## wurtzite GaN (P6₃mc, #186), defect pair of substitutional Sc on the Ga site and substitutional Mn on the Ga site, charge 0, spin 2, about Cs symmetry, nucleus: Sc with 4 N at 2.05 to 2.09 Å, part of the defect, 3.17 Å from the atom with the most spin
PBEsol on HSE06 geometries results
remark: not checked against measurements
scandium-45 quadrupole coupling constant (QCC): -5.44 MHz

## rutile GeO₂ (P4₂/mnm, #136), substitutional Sc on the Ge site, charge 0, spin 1/2, about Cs symmetry, nucleus: Sc with 6 O at 1.96 to 2.16 Å, part of the defect, 2.16 Å from the atom with the most spin
DD-PBE0 on HSE06 geometries results
remark: not checked against measurements
scandium-45 quadrupole coupling constant (QCC): -23.7 MHz

## wurtzite AlN, defect pair of substitutional Sc on the Al site and substitutional B on the Al site, charge -1, spin 1/2, about C1 symmetry, nucleus: Sc with 5 N at 2.08 to 2.86 Å, part of the defect and with the most spin
HSE06 results
remark: not checked against measurements
scandium-45 quadrupole coupling constant (QCC): -22.6 MHz
asymmetry parameter η: 0.76

## monoclinic ZrO₂, substitutional Sc on the Zr site, charge +1, spin 1, about C1 symmetry, nucleus: Sc with 7 O at 2.10 to 2.22 Å, part of the defect, 2.16 Å from the atom with the most spin
DD-PBE0 on HSE06 geometries results
remark: not checked against measurements; a lower, rearranged state exists; the sign means little, as η is near 1
scandium-45 quadrupole coupling constant (QCC): 9.15 MHz

## m-HfO₂, defect pair of substitutional W on the Hf site and substitutional Sc on the Hf site, charge 0, spin 1/2, about C1 symmetry, nucleus: Sc with 7 O at 2.05 to 2.31 Å, part of the defect, 3.26 Å from the atom with the most spin
DD-PBE0 on HSE06 geometries results
remark: not checked against measurements
scandium-45 quadrupole coupling constant (QCC): -12.9 MHz